Within r2SCAN+rVV10, a (210)-oriented surface of Pb (metallic lead) [Fm$\bar{3}$m, #225] is found to have a surface formation energy of 0.52 J/m^2. Experiment gives Pb (Fm-3m) a mean surface energy of 0.61 J/m².

The (0001) surface of SrZrTeO6 [P312] was studied in r²SCAN, where its surface formation energy equals 0.78 J/m^2.

Within r²SCAN, the (331) La$_{2}$O$_{7}$Pd$_{2}$ surface [Fd$\bar{3}$m, #227] (remark: may be polar) is found to have a surface formation energy of 1.28 J/m^2.

Within r2SCAN+rVV10, the (010) surface of Al5Sb3Te3 [Pmm2] is found to have a surface formation energy of 0.71 J/m^2.

Within r²SCAN, the (11$\bar{2}$1) La$_{3}$Pt$_{5}$ surface [P$\bar{6}$2m, #189] is found to have a surface formation energy of 1.04 J/m^2.

Within r2SCAN+rVV10, the (010) Ca$_{2}$NO$_{3}$P surface [Pnma, #62] is found to have a surface formation energy of 1.16 J/m^2.

Within r²SCAN, the (021) Al$_{15}$Cu$_{16}$InS$_{16}$Se$_{16}$ surface [C2, #5] is found to have a surface formation energy of 0.58 J/m^2.

A (100) slab of Ti2CaBaO6 [Amm2] was studied in r²SCAN, where its surface formation energy equals 1.11 J/m^2.

the (10$\bar{1}$2) CGe$_{6}$Nb$_{10}$ surface [P$\bar{3}$1m, #162] was studied in r²SCAN, where its surface formation energy equals 2.06 J/m^2.

Within r2SCAN+U+rVV10, the (221) B$_{3}$LaNiO$_{7}$ surface [Cmme, #67] is found to have a surface formation energy of 1.26 J/m^2.

the (001) K$_{3}$S$_{3}$SbSe surface [Cmc2$_{1}$, #36] was studied in r²SCAN, where its surface formation energy equals 0.27 J/m^2.

Within r²SCAN, the (10$\bar{1}$4) HfLuN$_{2}$ surface [R$\bar{3}$m, #166] is found to have a surface formation energy of 1.53 J/m^2.

the (301) BiLa$_{4}$Pb$_{2}$ surface [I$\bar{4}$2d, #122] was studied in r2SCAN+rVV10, where its surface formation energy equals 0.98 J/m^2.

the (107) Fe$_{3}$Ir$_{4}$ surface [I4/mmm, #139] was studied in r²SCAN, where its surface formation energy equals 2.22 J/m^2.

Within r²SCAN, the (11$\bar{1}$) Bi$_{4}$CaO$_{9}$ surface [P2/c, #13] is found to have a surface formation energy of 0.59 J/m^2.

the (10$\bar{1}$1) Cr$_{3}$SiTa$_{2}$ surface [P6$_{3}$/mmc, #194] (without spin polarization) was studied in r²SCAN, where its surface formation energy equals 3.44 J/m^2.